interstitial H near the interface of Hf0.5Zr0.5O2/SiO2 on Si(001), 0.6 Å into the amorphous SiO2 from interface 2, the first interface of SiO2 with Hf0.5Zr0.5O2, bonded to 1 O at charge +1, bonded to 1 Hf at charge -1 by r2SCAN meta-GGA (remark: one site in one model; one charge is only metastable; the H stays a proton, with its electrons on the stack's own atoms; its depth differs with its charge; the same calculation in HSE06 missed its lab check) => energy of the 0/-1 charge transition level above the valence-band maximum of silicon -0.67 eV
near-interface S_Si in the Si3N4/Si(001) system, 3.3 Å into the Si from interface 1 by r2SCAN meta-GGA (remark: one site in one model; the same calculation in HSE06 missed its lab check) => energy of the +2/+1 charge transition level above the valence-band maximum of silicon 0.63 eV
near-interface Hf_Si in the HfO2/Si(001) system, 0.4 Å into the amorphous HfO2 from interface 2, the lower (001) face of Si against HfO2, at a site bonded to 2 O + 2 Si by r2SCAN meta-GGA (remark: one site in one model; includes a wider rearrangement of the stack; the same calculation in HSE06 missed its lab check) => energy of the +1/0 charge transition level above the valence-band maximum of silicon 0.21 eV
silicon vacancy (V_Si) in the vicinity of the Si(111)-SiO2 interface, 3.8 Å into the Si from interface 2, at a site bonded to 4 Si by HISS (remark: one site in one model; one charge is only metastable; a nearby site is lower; a lower state of another sort isn't counted; the same calculation in HSE06 missed its lab check) => energy of the -1/-2 charge transition level above the valence-band maximum of silicon 1.64 eV
near-interface W_Si in the Si4O5N2/Si(001) system, 1.4 Å into the amorphous Si4O5N2 from interface 2, at a site bonded to 1 N + 3 O by HISS (remark: one site in one model; one charge is only metastable; includes a wider rearrangement of the stack; its rebonding leaves an atom further out short of a bond; the same calculation in HSE06 missed its lab check) => energy of the -1/-2 charge transition level above the valence-band maximum of silicon 1.71 eV
interstitial O near the interface of HfO2/SiO2 on Si(110), 3.5 Å into the amorphous HfO2 from interface 3, the second interface of SiO2 with HfO2, bonded to 1 Hf + 1 Si at charge 0, bonded to 2 Hf + 1 Si at charge -2 by TASK (remark: one site in one model; one charge is only metastable; the defect moves or rebonds away from this site; its depth differs with its charge; the same calculation in HSE06 missed its lab check) => energy of the 0/-2 charge transition level above the valence-band maximum of silicon -0.52 eV
near-interface N_Si in the Si2N2O/Si(001) system, 3.9 Å into the Si from interface 1 by r2SCAN meta-GGA (remark: one site in one model; one charge is only metastable; the same calculation in HSE06 missed its lab check) => energy of the +1/0 charge transition level above the valence-band maximum of silicon -0.56 eV
near-interface Si dangling-bond defect in Al2O3/Si(001) (three Si neighbors) after substitution of B for the undercoordinated atom, 0.9 Å into the Si from interface 1, the upper (001) face of Si against Al2O3 by r2SCAN meta-GGA (remark: one site in one model; one charge is only metastable; the same calculation in HSE06 missed its lab check) => energy of the -1/-2 charge transition level above the valence-band maximum of silicon 1.22 eV